DFT results

| crystal | symmetry | system | functional | remark | result | measured |
|---|---|---|---|---|---|---|
| Cu3AuS2 (copper gold sulfide) | R32 | uniaxially strained by +1.5% along [0001] | DFT (PBEsol) | - | hole effective mass m_h* harmonically averaged over directions 1.312 mₑ; total energy per atom referenced to zero strain 0.756 meV atom⁻¹; uniaxial normal stress (compression negative) 0.994 GPa | - |
| AlGaS3 (aluminum gallium sulfide) | R3m | - | rev-vdW-DF2 | - | hole effective mass m_h* harmonically averaged over directions 0.499 mₑ | - |
| CTe2 | P42/mnm | - | rVV10 | doubtful: two programs disagree under rVV10 | hole effective mass m_h* harmonically averaged over directions 0.887 mₑ | - |
| SbOBr | P4/nmm | (001) biaxial strain, ε = +1.5% | LDA (VWN) | - | hole effective mass m_h* harmonically averaged over directions 0.787 mₑ | - |
| HgBe2Zn2STe4 | P1 | - | r2SCAN meta-GGA | - | hole effective mass m_h* harmonically averaged over directions 0.347 mₑ | - |
| Cs2NbO3F | I4mm | - | r2SCAN meta-GGA | - | hole effective mass m_h* harmonically averaged over directions 1.688 mₑ | - |
| C2HgN2 | I-42d | +4.5% shear strain between [110] and [001] | r2SCAN+D3(BJ) | - | hole effective mass m_h* harmonically averaged over directions 2.277 mₑ; total energy per atom referenced to zero strain 0.535 meV atom⁻¹; shear stress τ 0.184 GPa | - |
| NbF5 | P4/n | at 4.5 GPa | rev-vdW-DF2 | doubtful | hole effective mass m_h* harmonically averaged over directions 5.325 mₑ | - |
| C4H8N2O3 | P21 | at 3 GPa | DFT-LDA | - | hole effective mass m_h* harmonically averaged over directions 2.200 mₑ | - |
| C20H19NO4 | P-1 | (010) biaxial strain, ε = -1.2% | r2SCAN+D3(BJ) | doubtful | hole effective mass m_h* harmonically averaged over directions 4.176 mₑ | - |
| Hg3Bi2S2Cl8 | C2/m | +1.6% biaxial strain in the (100) plane, other dimensions held | DFT-LDA | doubtful | hole effective mass m_h* harmonically averaged over directions 3.266 mₑ | - |
| C6Al2Cl10N2S4 | P-1 | at 0.5 GPa | rVV10 | - | hole effective mass m_h* harmonically averaged over directions 2.644 mₑ | - |
| Ti3Ni3Ge2Si | Imm2 | - | DFT (PBEsol) | - | hole effective mass m_h* harmonically averaged over directions 1.008 mₑ | - |
| alpha-Zn3P2 | P42/nmc | +2.4% uniaxial strain along [001], other dimensions held | r2SCAN meta-GGA | - | hole effective mass m_h* harmonically averaged over directions 0.236 mₑ; total energy per atom referenced to zero strain 3.106 meV atom⁻¹; uniaxial normal stress (compression negative) 2.574 GPa | - |
| C48H20Cl4 | P-1 | - | optB86b-vdW | - | hole effective mass m_h* harmonically averaged over directions 4.627 mₑ | - |
| alpha-SnSe | Pnma | - | r2SCAN+rVV10 | - | hole effective mass m_h* harmonically averaged over directions 0.316 mₑ | hole mass = 0.15 m_e (orthorhombic, distorted NaCl) |
| Cu2Bi2ZrO4Se2 | I4/mmm | - | LDA+U | - | hole effective mass m_h* harmonically averaged over directions 0.607 mₑ | - |
| C6H8N3O5Re | P-1 | - | MGGAC | doubtful | hole effective mass m_h* harmonically averaged over directions 6.193 mₑ | - |
| BaSrBi4O12 (barium strontium bismuth oxide) | C2/m | (001) biaxial strain, ε = -1.6% | r2SCAN meta-GGA | doubtful | hole effective mass m_h* harmonically averaged over directions 4.337 mₑ | - |
| Ag2HgBr2I2 | P1 | - | DFT-LDA | - | hole effective mass m_h* harmonically averaged over directions 0.382 mₑ | - |
| Cs2LiNF6 | Fm-3m | - | r2SCAN meta-GGA | doubtful | hole effective mass m_h* harmonically averaged over directions 4.362 mₑ | - |
| ε-TeI4 | - | (001) biaxial strain, ε = -2.4% | r2SCAN+D3(BJ) | doubtful | hole effective mass m_h* harmonically averaged over directions 1.204 mₑ | - |
| moganite (SiO2) | - | (010) biaxial strain, ε = -0.8% | DFT (PBEsol) | - | hole effective mass m_h* harmonically averaged over directions 2.988 mₑ; total energy per atom referenced to zero strain 0.719 meV atom⁻¹; average in-plane stress (tensile positive) -0.623 GPa | - |
| normal spinel Mg2SnO4 | - | - | mTASK | - | hole effective mass m_h* harmonically averaged over directions 0.947 mₑ | - |
| Mg3Zn4Te7 (magnesium zinc telluride) | Cm | - | DFT-LDA | - | hole effective mass m_h* harmonically averaged over directions 0.260 mₑ | - |
| Zn3STe2 | P3m1 | +1% [1-100] uniaxial strain, lateral dimensions fixed | r2SCAN meta-GGA | - | hole effective mass m_h* harmonically averaged over directions 0.323 mₑ | - |
| CsRbK4I6 | C2/m | - | DFT-LDA | - | hole effective mass m_h* harmonically averaged over directions 0.844 mₑ | - |
| BaTa2Sb2O11 | Cm | lattice parameters set to SrTa2Sb2O11 values | r2SCAN meta-GGA | doubtful | hole effective mass m_h* harmonically averaged over directions 4.528 mₑ | - |
| C2N2S | Pbca | - | rVV10 | - | hole effective mass m_h* harmonically averaged over directions 2.600 mₑ | - |
| Mg2Cd2S3Se | C2 | - | DFT (PBEsol) | - | hole effective mass m_h* harmonically averaged over directions 0.476 mₑ; energy relative to the Amm2 ordering 0.177 meV atom⁻¹ | - |
| Ba2SiO4 | P21/m | (100) biaxial strain, ε = -1.2% | r2SCAN-L | doubtful | hole effective mass m_h* harmonically averaged over directions 5.346 mₑ | - |
| In4AlP4Sb | Imm2 | at 1 GPa | MGGAC | doubtful | hole effective mass m_h* harmonically averaged over directions 0.297 mₑ | - |